Calculated properties

Compound; System; Functional; Remark; Result
chd(ads) → cyclo[CH2CHCHCHCHCH](ads) + H(ads) on CH2CHCHCH2-precovered Ru(0001) (2.0 CH2CHCHCH2 per nm²); 1.02 nm² cell, chd: 1,3-cyclohexadiene; RPBE//rev-vdW-DF2; "the barrier may be too high, as the path starts above the reactants' lowest state; any barrier to entering the layer is left out"; E_TS relative to the gas-phase reactant 0.38 eV
bare m-HfO2(001) surface; N atom (bonded to 3 Si) of intact adsorbed trisilylamine, 0.95 nm⁻² coverage; r2SCAN+rVV10; "the surface is metastable, as it has a lower form; at best metastable, as a reacted form is lower; a bond of the surface opens"; "shortest N–Si bond length 1.70 Å; largest bond length d(N–Si) 1.75 Å; height above the topmost non-hydrogen atom of the adsorbate-free surface 2.5 Å"
bare iridium (111) substrate; band of the scissor of CH2 bonded to C and Zn (one mode per cell) at the reacting site before the step ZnEt* → Zn* + Et* (earlier: ZnEt2 dissociates at its bond to Et), cell covering 1.0 square nanometres; PBEsol; such values missed their lab check in r2SCAN+rVV10; harm. freq. 1377 1/cm
hydroxylated wurtzite ZnO(0001), with 5.6 bridging OH per nm²; "N atom (in C6H15InN; bonded to 3 C; accepting an H bond from O) of the adsorbed product of the step O-H* + InMe2(dmp) → O-InMe(dmp)* + CH4 (dmp = 3-dimethylaminopropyl), coverage 0.92 per nm²"; r2SCAN+rVV10; "the slab has an unscreened polarization field; the product may have lower forms"; "shortest N–C bond length 1.45 Å; largest bond length d(N–C) 1.46 Å; H···A distance as acceptor A in O–H···A 1.84 Å; height above the topmost non-hydrogen atom of the adsorbate-free surface 2.4 Å"
amorphous mixed oxide of indium, gallium and zinc in the atomic proportions 1:1:2; "Zn atom (bonded to 4 O; 3.30 Å from the defect) at an O vacancy with one H 4.3 Å away (charge -1; as H on metal; the missing O was bonded to 2 In and 2 Zn; the metals nearest to the vacant site are In at 1.7 Å, Zn at 1.9 Å, Zn at 2.0 Å, Zn at 2.6 Å and Zn at 3.3 Å)"; HSE06 on r2SCAN geometries; "such values missed their lab check; a learned potential made the glass; it may ionize in a larger cell; metals trap two of the electrons, and in HSE06 such forms are almost never as stable as charge +1; includes a lasting rearrangement of the glass"; ⁶⁷Zn quadrupolar coupling constant C_Q -9.3 MHz
amorphous mixed oxide of indium, gallium and zinc in the atomic proportions 1:2:1; "Zn atom (bonded to 4 O; 2.76 Å from the defect) at an O vacancy holding one H (charge +1; as H on metal; the missing O was bonded to 1 In and 2 Ga; nearest metals Ga at 1.9 Å, In at 2.1 Å, Ga at 2.4 Å, Zn at 2.8 Å and In at 3.6 Å)"; HSE06 on r2SCAN geometries; "such values missed their lab check; a learned potential made the glass"; ⁶⁷Zn quadrupolar coupling constant C_Q 14.5 MHz
low-cristobalite SiO2(101) (single-silanol coverage: 4.9 nm⁻²); band of the antisymmetric deformation of CH3 bonded to Si (6 modes per cell) at the reacting site before the step O-SiMe3* + BCl3 → O-BCl2* + SiMe3Cl (earlier: SiMe3(NMe2) binds at O-H and loses NMe2 as HNMe2), cell covering 1.6 square nanometres; r2SCAN+rVV10; such values missed their lab check in r2SCAN+rVV10; "intensity-weighted band centre (harmonic) 1456 1/cm; harmonic frequency ω of the deuterated analog (D for H) 1049 1/cm"
intermediate in the aqueous cleavage of the Si-N bond of Si(OH)2F-NHSiH3 (a cluster model of silicon nitride) by H3PO4 with H3O⁺; "3 further explicit waters, etchant at 1 mol/L, its parts already together, associative path; at this point: adduct"; B3LYP-D4/C-PCM; -; d(Si–N) for the bond to the leaving group 1.858 Å
monoclinic HfO2(010) sandwiched between TiN(001) electrodes with an excess of 7.5 O atoms/nm²; "O atom (bonded to 3 Hf at 2.06 to 2.17 Å; 2.7 Å from the defect's centre; 4.7 Å into the monoclinic HfO2(010) from the electrode's outer plane) at Ti on Hf's site (2.9 Å into the monoclinic HfO2(010) from the electrode's outer plane) in a stack"; LAK ΔSCF on r2SCAN geometries; "atoms' shifts narrowly missed their lab check; one small model of the interface; the oxide's binding energies are probably too high"; Fermi-level-referenced O 1s binding energy (calibrated with one measured line) 530.24 eV
bare tetragonal SrTiO3(001), SrO-ended; ordered monolayer of the phosphonic acid C8H19O3P (R-PO(OH)2 → RPO3H* + H*, R = octyl, H* on a surface anion); r2SCAN+rVV10 on rev-vdW-DF2 geometries; "not checked against measurements; a small difference, which magnifies errors; at one density or more, protons moved, so the layer isn't quite the equation's product; at one density or more, includes a rearrangement of the surface"; differential reaction energy per molecule from 2.20 to 3.30 molecules/nm² (negative = favorable) -2.6 eV
reaction Cu(hfac)(vtms)* + H* → Cu(vtms)* + Hhfac* on Al/Cu-terminated η2-CuAl(001) (axes b < c < a); Hhfac: hexafluoroacetylacetone (enol), hfac: hexafluoroacetylacetonate, vtms: vinyltrimethylsilane, SiC5H12; harmonic transition-state theory on r2SCAN+rVV10//rev-vdW-DF2; "the same calculation in rev-vdW-DF2 missed its lab check on barriers; the saddle is only one stage's, and another may be higher; DFT didn't follow the whole path"; "log10 k_fwd (s⁻¹ per site, unit coverages) at 200 °C -2.0; log10 k_fwd (s⁻¹ per site, unit coverages) at 300 °C 0.6; log10 k_fwd (s⁻¹ per site, unit coverages) at 400 °C 2.4; log10 of the reverse reaction rate per site in s⁻¹ at unit coverages and 300 °C 1.1"
Co(CH2CHCH2)* + H* → Co* + CH3CHCH2* on Co/Si-terminated CoSi2(110); -; r2SCAN+rVV10//rev-vdW-DF2; "the same calculation in rev-vdW-DF2 missed its lab check; the saddle is only one stage's, and another may be higher; DFT didn't follow the whole path"; activation energy relative to the separately adsorbed reactants 0.58 eV
adsorbed Ag monomer on Ta(110) stretched biaxially by 3%; -; PBEsol; the same calculation in r2SCAN+rVV10 missed its lab check on metal adatoms; ΔE_ads from the free atom (negative = exothermic) -3.356 eV
an O vacancy near the interface of HfO2 on Ga-terminated GaAs(001); 0.1 Å into the GaAs from interface 1, the upper cation-terminated (001) face of GaAs against HfO2, total charge 0, reaction: the O vacancy + H2 → 2 H on its cations; r2SCAN + transition-state theory with a kT/h prefactor; "one path at one site in one model; the products have a lower arrangement; not checked against measurements"; "log10 of the ZPE-corrected reverse rate constant in s⁻¹ at 125 °C -0.6; log10 of the ZPE-corrected reverse rate constant in s⁻¹ at 400 °C 5.1"
gas-phase ligand exchange Ni(acac)2 + AlI3 → Ni(acac)I + Al(acac)I2; acac: acetylacetonate; collision theory for hard spheres 5 Å across; "not checked against measurements; no saddle was found, and the real rate may be far lower"; "log10 of an upper bound on the high-pressure-limit rate coefficient in cm³ molecule⁻¹ s⁻¹ at 100 °C -9.8; log10 of an upper bound on the high-pressure-limit rate coefficient in cm³ molecule⁻¹ s⁻¹ at 200 °C -9.7; log10 of an upper bound on the high-pressure-limit rate coefficient in cm³ molecule⁻¹ s⁻¹ at 300 °C -9.7; log10 of an upper bound on the high-pressure-limit rate coefficient in cm³ molecule⁻¹ s⁻¹ at 400 °C -9.6"
amorphous AlF3; reaction Al(NH3)2* + 3 F* → Al vacancy + AlF3(NH3)2(g) at a top Al atom (originally bonded to 5 F), simulation cell with a 1.39 nm² cross-section parallel to the surface; RPBE//r2SCAN+rVV10; "not checked against measurements; one site of one small amorphous model"; desorption energy (E_des) of the etch product 1.86 eV